Computed values

single oxygen vacancy near the interface between (100)-oriented orthorhombic Hf0.5Zr0.5O2 and the amorphous SiO2 beneath it, in o-Hf0.5Zr0.5O2, 0.7 Å away from interface 1; TASK (remark: one site in one model; the same calculation in HSE06 missed its lab check); transition level above valence band of orthorhombic Hf0.5Zr0.5O2 (+2/+1) 3.89 eV; transition level above valence band of orthorhombic Hf0.5Zr0.5O2 (+1/0) 4.46 eV